- clean TiN(100), N atom (bonded to 3 C, and to Ti of the surface) of intact adsorbed NMe3, coverage 0.86 per nm²: r²SCAN ΔSCF on r²SCAN+rVV10 geometries (remark: its lab check passed, but had no case like this) initial-state contribution to the N 1s core-level shift relative to the substrate peak 2.30 eV